First-principles data

Task: estimate the PET-OMAD-S (machine-learned potential) result for the (11-20) face of strontium digermanide in R-3m, rhombohedral (film thickness 8.2 Å).
Answer: surface formation energy 0.69 J/m^2

Task: estimate the SevenNet-l3i5 (machine-learned potential) result for the (110) face of VW3Cr4 in P4/mmm, tetragonal (film thickness 4.2 Å).
Answer: surface formation energy 3.04 J/m^2

Q: What does r2SCAN+SOC give for the (010) face of BaCaZn in C2/m, monoclinic (film thickness 8.8 Å) (remark: doubtful: it includes the strain energy of another functional's geometry)?
A: The surface formation energy is 0.45 J/m^2.

Q: What does PET-OMat-S (machine-learned potential) give for the (010) face of rhodium sesquioxide in Pbcn, orthorhombic (film thickness 7.7 Å)?
A: The surface formation energy is 1.43 J/m^2.

Task: estimate the r²SCAN result for the (010) face of La3Ni4Ga2 in C2/m, monoclinic (film thickness 6.3 Å).
Answer: surface formation energy 1.22 J/m^2

Q: What does PBEsol give for the (110) face of NbVFe2 in P4/mmm, tetragonal (film thickness 5.9 Å) (remark: doubtful)?
A: The surface formation energy is 2.91 J/m^2.

Q: What does HSE12 give for the (110) face of AgBi3O4Br2 in Amm2, orthorhombic (film thickness 7.8 Å) (remark: doubtful: it includes the strain energy of another functional's geometry)?
A: The surface formation energy is 0.51 J/m^2.

Q: What does MEAM (force field) give for the (100) face of MnFe3 in I4/mmm, tetragonal (film thickness 6.9 Å)?
A: The surface formation energy is 2.13 J/m^2.

Q: What does r²SCAN give for the (001) face of Mg2Y6C in C2/m, monoclinic (film thickness 11.4 Å) (remark: doubtful: it includes the strain energy of another functional's geometry)?
A: The surface formation energy is 1.07 J/m^2.

Task: estimate the LDA result for the (010) face of RbCaBrI2 in P21/m, monoclinic (film thickness 9.2 Å) (remark: doubtful: it includes the strain energy of another functional's geometry).
Answer: surface formation energy 0.24 J/m^2

Q: What does LDA give for the (110) face of Co4Ga3Al in P4/mmm, tetragonal (film thickness 10.0 Å) (remark: doubtful: it includes the strain energy of another functional's geometry)?
A: The surface formation energy is 2.13 J/m^2.

Task: estimate the PET-OMat-S (machine-learned potential) result for the (110) surface of Hf5Fe4Cu in P4/mmm (8.7 Å film).
Answer: surface formation energy 1.88 J/m^2

Q: What does PET-OMAD-S (machine-learned potential) give for the (110) face of TiNbSi4 in F222, orthorhombic (film thickness 6.2 Å)?
A: The surface formation energy is 2.53 J/m^2.

Task: estimate the MACE-MPA-0 (machine-learned potential) result for the (101) face of MoFe4 in I4/m, tetragonal (film thickness 7.9 Å).
Answer: surface formation energy 2.92 J/m^2

Q: What does LDA give for the (100) face of BaAs3 in P21/c, monoclinic (film thickness 12.9 Å) (remark: doubtful: it includes the strain energy of another functional's geometry)?
A: The surface formation energy is 0.48 J/m^2.

Q: What does LDA give for the (11-20) face of Zr3VIn2C2 in P3m1, trigonal (film thickness 8.1 Å) (remark: doubtful: it includes the strain energy of another functional's geometry)?
A: The surface formation energy is 2.18 J/m^2.

Task: estimate the HSE06 result for the (100) face of Co2Ni8Zn in C2/m, monoclinic (film thickness 12.2 Å) (remark: doubtful: it includes the strain energy of another functional's geometry).
Answer: surface formation energy 1.78 J/m^2

Q: What does r2SCAN+SOC give for the (100) face of PtZn3 in Pmmn, orthorhombic (film thickness 8.7 Å) (remark: doubtful: it includes the strain energy of another functional's geometry)?
A: The surface formation energy is 1.11 J/m^2.

Q: What does PBEsol give for the (11-20) face of GeSi8C in R3m, rhombohedral (film thickness 3.7 Å)?
A: The surface formation energy is 0.88 J/m^2.

Q: What does r2SCAN+SOC give for the (100) surface of LaPtGe3 in I4mm (9.0 Å film)?
A: The surface formation energy is 0.82 J/m^2.

Q: What does MACE-MPA-0 (machine-learned potential) give for the (10-10) surface of MgSn5 in P-62m (4.9 Å film)?
A: The surface formation energy is 0.31 J/m^2.

Task: estimate the PET-OMat-S (machine-learned potential) result for the (101) face of Au5Ag4Ge in P4/mmm, tetragonal (film thickness 11.4 Å).
Answer: surface formation energy 0.77 J/m^2

Task: estimate the EAM (force field) result for the (010) face of TiPt in Pnma, orthorhombic (film thickness 8.9 Å).
Answer: surface formation energy 1.68 J/m^2

Task: estimate the r2SCAN+rVV10 result for the (11-20) surface of BaRuPtO6 in P312 (7.9 Å film) (remark: doubtful: it includes the strain energy of another functional's geometry).
Answer: surface formation energy 1.05 J/m^2